| Crystal | Case | Theory | Remark | Computed change in the band gap on doping (between the host-like band edges) [eV] |
|---|---|---|---|---|
| GaSb (F-43m) with Si on 1.56% of the Ga sites (2.7×10²⁰ cm⁻³) | periodic array of neutral dopants, at the undoped r2SCAN+rVV10 lattice, no spin-orbit coupling | r²SCAN | the same calculation in HSE06 missed its lab check | -0.065 |
| GaSb (F-43m) with Sn on 6.25% of the Ga sites (1.1×10²¹ cm⁻³) | periodic array of neutral dopants, at the undoped r2SCAN+rVV10 lattice, no spin-orbit coupling | TASK on r²SCAN geometries | the same calculation in HSE06 missed its lab check | -0.051 |
| bulk SiGe (F-43m) in which 3.12% of the silicon sites are occupied by oxygen (impurity density 7.3×10²⁰ cm⁻³) | alloy with chemical order, periodic uncharged dopants, r2SCAN-optimized lattice of the undoped material, site-symmetry group 3m, spin-orbit effects ignored | LAK on r²SCAN geometries | not checked against measurements; another form is close in energy, and other methods may prefer it; other states lie between the host-like edges | 0.195 |
| Ge (Fd-3m) with Se on 1.56% of the Ge sites (6.8×10²⁰ cm⁻³) | periodic array of neutral dopants, at the undoped r2SCAN lattice, no spin-orbit coupling, conduction band edge taken at L | r²SCAN | not checked against measurements; the band edge that is followed isn't the host's outermost in this method; its carriers are neither clearly free nor bound | -0.010 |
| α-Ga2O3 (R-3c) with Ge/(Ge+Ga) = 3.12% (1.3×10²¹ cm⁻³) | neutral dopants arranged periodically, fixed undoped r2SCAN cell, without spin-orbit interaction | HSE06 on r²SCAN geometries | this method missed its lab check | -0.220 |
| cubic SrTiO3 (Pm-3m) doped with Si on 12.5% of the Ti sites (2.1×10²¹ cm⁻³) | neutral dopants arranged periodically, fixed undoped r2SCAN cell, without spin-orbit interaction | r²SCAN | the same calculation in HSE06 missed its lab check | -0.068 |
| Re-substituted In2O3 (Ia-3, 3.12% of In atoms replaced, dopant density 9.5×10²⁰ cm⁻³) | ordered array of neutral impurities, 6 nearest-neighbor O, pure host's r2SCAN lattice, local symmetry -3, spin-orbit coupling neglected | LAK on r²SCAN geometries | the same calculation in HSE06 missed its lab check | 0.080 |
| zinc-doped GaAlAs2 (P-4m2) containing 6.8×10²⁰ cm⁻³ of substitutional Zn_Al (6.25% of that sublattice) | neutral dopants arranged periodically in an ordered alloy, fixed undoped r2SCAN cell, without spin-orbit interaction | HSE06 on r²SCAN geometries | this method missed its lab check | -0.081 |
| SnO2 (P42/mnm) with a substitutional iodine concentration of 1.7×10²¹ cm⁻³ (3.12% of the oxygen positions) | neutral dopant array, unrelaxed cell (undoped r2SCAN lattice), site symmetry m, SOC off | HSE06 on r²SCAN geometries | this method missed its lab check; the host is distorted throughout the cell; another form is close in energy, and other methods may prefer it | 0.090 |
| cubic BN (F-43m) doped with Sn on 3.12% of the B sites (2.7×10²¹ cm⁻³) | neutral dopants arranged periodically, fixed undoped r2SCAN cell, without spin-orbit interaction | LAK on r²SCAN geometries | the same calculation in HSE06 missed its lab check | -0.249 |
| arsenic-doped 2H-MoTe2 (P63/mmc) at a doping level of 2.6×10²⁰ atoms/cm³ (1% Te-site substitution) | bulk layered compound, periodic impurities in the neutral charge state, lattice vectors from r2SCAN+rVV10 before doping, SOC off | LAK on r²SCAN+rVV10 geometries | the same calculation in HSE06 missed its lab check | -0.051 |
| hexagonal ZnO (P63mc) in which Lu substitutes for 1.39% of the Zn (dopant concentration 5.9×10²⁰ cm⁻³) | neutral dopants arranged periodically, fixed undoped r2SCAN cell, without spin-orbit interaction | LAK on r²SCAN geometries | the same calculation in HSE06 missed its lab check | 0.022 |
| 2H-MoTe2 (P63/mmc) with Se on 1% of the Te sites (2.6×10²⁰ cm⁻³) | bulk layered crystal, periodic array of neutral dopants, at the undoped r2SCAN+rVV10 lattice, no spin-orbit coupling | LAK on r²SCAN+rVV10 geometries | the same calculation in HSE06 missed its lab check | 0.001 |
| Fd-3m diamond doped to a level of 5.5×10²¹/cm³ by replacing 3.12% of its C with Al | neutral dopants arranged periodically, fixed undoped r2SCAN cell, without spin-orbit interaction | TASK on r²SCAN geometries | the same calculation in HSE06 missed its lab check | -0.600 |
| AlN (P63mc) with Ga on 2.78% of the Al sites (1.3×10²¹ cm⁻³) | periodic array of neutral dopants, at the undoped r2SCAN lattice, no spin-orbit coupling | LAK on r²SCAN geometries | the same calculation in HSE06 missed its lab check | -0.084 |
| bulk InSb (F-43m) in which 6.25% of the antimony sites are occupied by bismuth (impurity density 9.0×10²⁰ cm⁻³) | neutral dopant repeated periodically, cell clamped at the dopant-free r2SCAN+rVV10 lattice, SO coupling ignored | HSE06 on r²SCAN geometries | this method missed its lab check | -0.084 |
| bulk InSb (F-43m) in which 6.25% of the indium sites are occupied by beryllium (impurity density 9.0×10²⁰ cm⁻³) | neutral dopant repeated periodically, cell clamped at the dopant-free r2SCAN+rVV10 lattice, SO coupling ignored | r²SCAN | the same calculation in HSE06 missed its lab check | 0.059 |
| BAs (F-43m) at 3.12% Te occupancy of the As site (1.1×10²¹ Te atoms per cm³) | neutral dopants arranged periodically, fixed undoped r2SCAN cell, without spin-orbit interaction | TASK on r²SCAN geometries | the same calculation in HSE06 missed its lab check | -0.053 |
| BP (F-43m) at 6.25% Si occupancy of the P site (2.7×10²¹ Si atoms per cm³) | neutral dopants arranged periodically, fixed undoped r2SCAN cell, without spin-orbit interaction | HSE06 on r²SCAN geometries | this method missed its lab check | -0.230 |
| rutile GeO2 (P42/mnm) with H on 1.04% of the O sites (7.5×10²⁰ cm⁻³) | periodic array of neutral dopants, at the undoped r2SCAN lattice, no spin-orbit coupling | TASK on r²SCAN geometries | the same calculation in HSE06 missed its lab check | 0.112 |
| ZnSe (F-43m) with P on 1.56% of the Se sites (3.4×10²⁰ cm⁻³) | periodic array of neutral dopants, at the undoped r2SCAN lattice, no spin-orbit coupling | r²SCAN | the same calculation in HSE06 missed its lab check | -0.053 |
| molybdenum-doped Zn2SnO4 (P4122) with Mo substituting on 6.25% of Sn sites (7.7×10²⁰ cm⁻³) | neutral dopants arranged periodically, fixed undoped r2SCAN cell, without spin-orbit interaction | LAK on r²SCAN geometries | not checked against measurements; other states lie between the host-like edges | 0.079 |
| InP (F-43m) with Hg on 3.12% of the In sites (6.1×10²⁰ cm⁻³) | periodic array of neutral dopants, at the undoped r2SCAN+rVV10 lattice, no spin-orbit coupling | LAK on r²SCAN geometries | the same calculation in HSE06 missed its lab check | -0.099 |
| InP (F-43m) with Y on 3.12% of the In sites (6.1×10²⁰ cm⁻³) | periodic array of neutral dopants, at the undoped r2SCAN+rVV10 lattice, no spin-orbit coupling | r²SCAN | the same calculation in HSE06 missed its lab check | 0.115 |